Simulation summary

We ran rev-vdW-DF2 on the reaction Zr(cyclo[C(CH3)CHCCHCH])(MeCp)* → Zr(MeCp)* + cyclo[C(CH3)CHCCHCH]* on Al-terminated D023-ZrAl3(110) (remark: the saddle has no imaginary mode on a rigid slab; the barrier may be too low, as DFT didn't follow the whole path; DFT didn't follow the whole path) and found that its d(Zr–C) at the transition state for the bond being cleaved is 3.65 angstrom, its net Bader charge of the adsorbate at the transition state is -0.80 e and its zero-point energy correction to the forward activation energy is -0.02 eV.